First-principles data

orthorhombic W$_{2}$Te$_{3}$Se(001) slab in Cmce
functional: r²SCAN+rVV10
ionization energy: 4.89 eV